Task: estimate the transition-state theory on r²SCAN+rVV10 result for MoF6 adsorbed on a full inhibitor layer of (dimethylamino)trimethylsilane (bound by SiMe3(NMe2) → SiC5H14N* + ½ H2; 2.0 per nm²) on W(110) (clean surface) (cell footprint 1.48 nm²) (remark: not checked against measurements; with estimated vibrations).
Answer: Arrhenius Ea for molecular desorption at 400 °C 2.51 eV, log₁₀ of the Arrhenius prefactor for desorption of the intact molecule, in s⁻¹, at 400 °C 16.6, log10 of the molecular desorption rate constant in s⁻¹ at 250 °C -7.6, log10 of the molecular desorption rate constant in s⁻¹ at 400 °C -2.2 and log10 of the molecular desorption rate constant in s⁻¹ at 550 °C 1.2

Q: What does transition-state theory on optB88-vdW//r²SCAN+rVV10 give for tricarbonyl(trimethylenemethane)ruthenium adsorbed on a full inhibitor layer of diethyl disulfide (bound by Et2S2 → 2 C2H5S*; 2.5 per nm²), less one molecule per cell, on Ru(0001) (clean surface) (cell footprint 1.57 nm²) (remark: not checked against measurements; with estimated vibrations)?
A: The Arrhenius Ea for molecular desorption at 250 °C is 1.44 eV, the log10 of the molecular desorption rate constant in s⁻¹ at 150 °C is 1.1, the log10 of the molecular desorption rate constant in s⁻¹ at 250 °C is 4.4 and the log10 of the molecular desorption rate constant in s⁻¹ at 350 °C is 6.6.